We ran GGA-PBEsol on a free-standing 2D crystal of WMoTe₂S₂ (remark: doubtful: it includes the strain energy of another functional's geometry) and found that its enthalpy of mixing from the two-dimensional end members WMoS₄ and WMoTe₄ of the same structure type is 9.213 meV per atom.